Calculated properties

We ran harmonic transition-state theory on r2SCAN+rVV10//rev-vdW-DF2 on the fragmentation of surface-bound Ni(CH2CHCH2)(CH2CHCH) into Ni(CH2CHCH2) and CH2CHCH adsorbates on NiSi(010) (Ni and Si in the terminating layer, unit cell edges b < a < c) (remark: the same calculation in rev-vdW-DF2 missed its lab check on barriers) and found that its log10(k1/s⁻¹), forward step, T = 200 °C is 6.0, its log10(k1/s⁻¹), forward step, T = 300 °C is 7.2, its log10(k1/s⁻¹), forward step, T = 400 °C is 8.1 and its log10 of the backward rate constant in site⁻¹ s⁻¹ at 300 °C and unit coverages is -2.3.
We ran harmonic transition-state theory on r2SCAN+rVV10//rev-vdW-DF2 on Cl elimination from SiCl2OC(CH3)(CHC(CH3)(O))* on Sc/Si-terminated ScSi(010), lattice axes ordered c < a < b, yielding SiClOC(CH3)(CHC(CH3)(O))* + Cl* (remark: the same calculation in rev-vdW-DF2 missed its lab check on barriers) and found that its log10(k1/s⁻¹), forward step, T = 200 °C is 11.3, its log10(k1/s⁻¹), forward step, T = 300 °C is 11.6, its log10(k1/s⁻¹), forward step, T = 400 °C is 11.8 and its log10 of the backward rate constant in site⁻¹ s⁻¹ at 300 °C and unit coverages is 0.9.
When the reaction MoBr4* + H* → MoBr3* + HBr* on Mo(110) precovered with 10.7 H per nm² (1.12 nm² cell) is calculated with harmonic transition-state theory on rev-vdW-DF2 (remark: this method missed its lab check on clean surfaces' barriers; it may split as it lands; the barrier may be too high, as the path starts above the reactants' lowest state; no saddle, and the path may rise further; may be too fast, as any rise to the separated fragments isn't counted), the log10 of the forward rate coefficient in s⁻¹ per surface site at 200 °C, for unit coverages of the reactants is -19.9, the log10 of the forward rate coefficient in s⁻¹ per surface site at 300 °C, for unit coverages of the reactants is -13.9 and the log10 of the forward rate coefficient in s⁻¹ per surface site at 400 °C, for unit coverages of the reactants is -9.7.
We ran harmonic transition-state theory on optB88-vdW//rev-vdW-DF2 on cleavage of Ta(CH3)3Cl2* into Ta(CH2)(CH3)2Cl2* + H* on an Al3Ta(110) slab terminated by Al and pre-covered by 7.2 CH3 per nm² (1.4 nm² cell) (remark: the same calculation in rev-vdW-DF2 missed its lab check on clean surfaces' barriers; the layer has a lower arrangement that the search missed; a lower path may have been missed; may be too fast, as any rise to the separated fragments isn't counted) and found that its log10(k1/s⁻¹), forward step, T = 200 °C is -6.0, its log10(k1/s⁻¹), forward step, T = 300 °C is -3.0, its log10(k1/s⁻¹), forward step, T = 400 °C is -0.8 and its log10 of the probability of reaction per impinging gas molecule at 300 °C, provided the layer does not block it is -16.3.
We ran harmonic transition-state theory on optB88-vdW//rev-vdW-DF2 on the reaction Pt(CH3)3(Cp)* + H* → Pt(CH3)2(Cp)* + CH4* on Pt(111) (remark: the same calculation in rev-vdW-DF2 missed its lab check on barriers) and found that its log10 of the forward rate coefficient in s⁻¹ per surface site at 200 °C, for unit coverages of the reactants is -0.9, its log10 of the forward rate coefficient in s⁻¹ per surface site at 300 °C, for unit coverages of the reactants is 1.6 and its log10 of the forward rate coefficient in s⁻¹ per surface site at 400 °C, for unit coverages of the reactants is 3.3.
When the reaction chd* → cyclo[CH2CHCHCHCHCH]* + H* on Ru(0001) precovered with 5.9 CH3 per nm² (1.02 nm² cell, chd: 1,3-cyclohexadiene) is calculated with harmonic transition-state theory on r2SCAN+rVV10//rev-vdW-DF2 (remark: the same calculation in rev-vdW-DF2 missed its lab check on clean surfaces' barriers; may be too fast, as any rise to the separated fragments isn't counted), the log10(k1/s⁻¹), forward step, T = 200 °C is 11.1, the log10(k1/s⁻¹), forward step, T = 300 °C is 11.5 and the log10(k1/s⁻¹), forward step, T = 400 °C is 11.8.
We ran harmonic transition-state theory on r2SCAN+rVV10//rev-vdW-DF2 on AlF3* → AlF2* + F* on Al/Ru-terminated RuAl(110) (remark: the same calculation in rev-vdW-DF2 missed its lab check on barriers; the slab's lower magnetic state isn't used) and found that its log10(k1/s⁻¹), forward step, T = 200 °C is 5.8, its log10(k1/s⁻¹), forward step, T = 300 °C is 7.1, its log10(k1/s⁻¹), forward step, T = 400 °C is 8.0, its log10 of the backward rate constant in site⁻¹ s⁻¹ at 300 °C and unit coverages is 11.2 and its log10 γ at 300 °C, γ = reaction probability per gas-surface collision is 0.0.
When the reaction Rh(C2H4)2(Cp)* → Rh(C2H4)(Cp)* + C2H4* on Rh(111) precovered with 7.6 CO per nm² (1.57 nm² cell) is calculated with harmonic transition-state theory on rev-vdW-DF2 (remark: this method missed its lab check on clean surfaces' barriers; may be too fast, as any rise to the separated fragments isn't counted), the log10(k1/s⁻¹), forward step, T = 200 °C is -11.3, the log10(k1/s⁻¹), forward step, T = 300 °C is -7.0 and the log10(k1/s⁻¹), forward step, T = 400 °C is -4.0.